DFT results

RuAl in Pm$\bar{3}$m, no. 221, Mo on the Al site ($\mathrm{Mo_{Al}}$), chemical potentials bounded by the elemental phases or spontaneous vacancy formation, competing compounds not considered
functional: RPBE on r2SCAN geometries
remark: not checked against measurements
dissolution energy of Mo from bulk Mo (Ru-rich): -0.65 eV
dissolution energy of Mo from bulk Mo (Al-rich): 0.62 eV

Al$_3$Sc in Pm$\bar{3}$m, no. 221, Mo on the Al site ($\mathrm{Mo_{Al}}$)
functional: DFT-r2SCAN
remark: not checked against measurements
solution energy of Mo relative to bulk Mo and bulk Al: 0.84 eV

Rh in Fm-3m, interstitial P, most stable site, P next to 6 Rh, P taken from PH3 with release of H2
functional: DFT-r2SCAN
remark: not checked against measurements
solution energy E$_{sol}$ excluding zero-point energy: 0.74 eV
ZPE-corrected solution energy: 0.58 eV

interstitial Cu in a-Si:H with 10 at.% H, q = +1, E$_F$ = E$_g$/2 above the VBM, average of the lowest-energy sites of all cells
functional: DD-PBE0 on r2SCAN geometries
remark: not checked against measurements; a learned potential made the glass; the glass settled further in some cells
dissolution energy with respect to a free Cu atom: -3.23 eV